CdIn2S2Se2 (space group C2), Te substituting for S, 1 in 10
functional: HSE06 hybrid DFT
calculated largest gap near E_F: 1.997 eV
calculated gap between the highest occupied and lowest unoccupied levels: 1.997 eV
expt.: undoped CdIn2S2Se2 (phase not stated): band gap 1.95 eV (298 K)

SrCaSi4 (space group I-4m2, No. 119), (100) slab, film thickness 8.6 Å
functional: r²SCAN+SOC
calculated band gap: 0.00 eV

TiV5Sn2 (space group P-4m2, No. 115), Ge_Sn, site fraction 1/8
functional: HSE06 hybrid DFT
substitution energy E_sub: -1.18 eV

LaFeSi2 (space group Cmcm, No. 63)
functional: BEEF-vdW
calculated band gap: 0.00 eV

VN (space group I41md, No. 109), (110) slab, film thickness 7.5 Å
functional: DFT (PBEsol)
surface energy per unit area: 3.46 J/m²

MoIr2 (space group Pnma, No. 62), (100) slab, film thickness 9.5 Å
functional: DFT (PBEsol)
surface energy per unit area: 3.34 J/m²

In4GaP4Sb (space group Imm2), (100) surface, 6.3 Å film
functional: HSE12s+SOC
ionization potential: 4.85 eV

Ti2Cu3Al (space group Cmmm), (010) surface, 19.0 Å film
functional: DFT (PBEsol)
surface energy per unit area: 2.05 J/m²

GaB4P5 (space group R3m, No. 160), H_i[0], 30-atom supercell
functional: HSE06 hybrid DFT
near-Fermi-level density of states (DOS, window half-width ≈ 0.4 eV): 0.069 states/eV per atom

Au3Ag5In4 (space group P3m1), neutral Ag-on-In antisite (site 2 of 4), 48-atom cell
functional: r²SCAN+D3(BJ)-ATM
near-Fermi-level density of states (DOS, window half-width ≈ 0.4 eV): 0.278 states/eV per atom

Ga2Ti2O7 (space group P21/c, No. 14), (010) slab, film thickness 4.9 Å
functional: r²SCAN+D3(BJ)-ATM
surface energy per unit area: 0.94 J/m²

Mg2ZnNiO4 (space group Pm, No. 6)
functional: SevenNet-0 (machine-learned potential)
volume: 12.2 Å3/atom

Nb2MoZn (space group P4/mmm, No. 123), (110) slab, film thickness 6.9 Å
functional: TASK
E_vac − E_F: 4.28 eV

Y6ZnTe2 (space group P-62m, No. 189), S_Te, site fraction 1/6
functional: DFT (PBEsol)
near-Fermi-level density of states (DOS, window half-width ≈ 0.4 eV): 1.205 states/eV per atom

stannite-type Cu2HgSnTe4, Mg_Hg, site fraction 1/4
functional: r2SCAN meta-GGA
substitution energy E_sub: -1.54 eV

LaMoN2 (space group P4/mmm, No. 123)
functional: DFT (PBEsol)
remark: doubtful: it relaxed to a cell whose proportions differ from the given one's by over 8%
near-Fermi-level density of states (DOS, window half-width ≈ 0.4 eV): 0.342 states/eV per atom
G_H: 123.2 GPa
Hill Young's modulus E_H: 305.7 GPa
Voigt-Reuss-Hill Poisson ratio ν_VRH: 0.240
polycrystalline longitudinal sound velocity: 6.792 km s⁻¹
transverse elastic wave velocity in the polycrystal: 3.970 km s⁻¹

Ca2RhPdSn4 (space group Amm2, No. 38), Ca_Rh[0], 32-atom supercell
functional: r2SCAN meta-GGA
mean outward relaxation of the nearest neighbours around the defect: 0.220 Å
maximum change in position of a host atom: 0.310 Å

SrGe2 (space group R-3m, No. 166), As_Ge (site 1 of 2), site fraction 1/16
functional: MACE-MPA-0+D3(BJ) (machine-learned potential)
substitution energy E_sub: -0.41 eV

LaAuPH (space group P3m1, No. 156)
functional: HSE06 hybrid DFT
calculated band gap: 0.61 eV

PbC2N2S2 (space group C2/c, No. 15), N_i[0], 28-atom supercell
functional: HSE06 hybrid DFT
maximum change in position of a host atom: 0.730 Å

InGa4P4As (space group Imm2, No. 44), Sn_Ga (site 3 of 4), site fraction 1/12
functional: r2SCAN meta-GGA
a-axis length: 4.006 Å
b-axis length: 3.963 Å
c-axis length: 28.13 Å
average distance from the dopant site to its 4 nearest neighbors: 2.602 Å
relative change in volume per atom: 2.529 %

Au2Cu (space group I4/mmm, No. 139), (001) slab, film thickness 5.5 Å
functional: r2SCAN meta-GGA
surface energy per unit area: 0.85 J/m²

Ti3Ir2Pt, (101) film, about 11 Å thick ({301} on the underlying tetragonal axes)
functional: vdW-DF2
near-Fermi-level density of states (DOS, window half-width ≈ 0.2 eV): 0.953 states/eV per atom

In3GaBi4 (space group P-43m, No. 215), Al_Ga, site fraction 1/4
functional: DFT-LDA
near-Fermi-level density of states (DOS, window half-width ≈ 0.4 eV): 0.432 states/eV per atom

Ca2Zn3Al (space group Cm, No. 8)
functional: DFT (PBEsol)
θ_D^el: 338.3 K

ZrSOI2 (space group P-1, No. 2)
functional: r²SCAN+D3(BJ)
volume: 28.4 Å3/atom

MgCoZn11 (space group P-1, No. 2), In_Zn (next to 1 Co, 2 Mg and 9 Zn), site fraction 1/22
functional: r²SCAN+rVV10+SOC
near-Fermi-level density of states (DOS, window half-width ≈ 0.4 eV): 0.342 states/eV per atom

RuH (space group Fm-3m)
functional: BLYP
remark: doubtful: it includes the strain energy of another functional's geometry
ΔH_f: 0.31 eV per atom

Au2In2Bi (space group Cmc21), (100) surface, 8.6 Å film
functional: r²SCAN+SOC
near-Fermi-level density of states (DOS, window half-width ≈ 0.2 eV): 0.391 states/eV per atom

Al3B3P4As2 (space group P3m1, No. 156), V_As[0] (4-fold site), 48-atom supercell
functional: PBE0
remark: doubtful: the step to a band edge, which was taken from another method's bands, may not hold here
calculated largest gap near E_F: 0.796 eV
calculated gap between the highest occupied and lowest unoccupied levels: 0.796 eV

V2O3 (space group C2/m, No. 12), (001) slab, film thickness 12.9 Å
functional: HISS
maximum site-projected spin moment: 1.633 Bohr magnetons

Ti2AgAl3 (space group R-3m, No. 166), Sn_Al, site fraction 1/12
functional: PBEsol+DMFT
largest screened d-shell local moment in the paramagnetic phase: 0.418 Bohr magnetons
instantaneous d-shell moment (maximum over sites): 1.710 Bohr magnetons